beta-Si₃N₄, pair made of an interstitial O atom and a vacant Si site, q = -3, point group Cs | RPBE at r²SCAN's lattice (remark: the defect has a further local mode, which wasn't calculated) | bond length r(O–N) in the defect centre 1.361 Å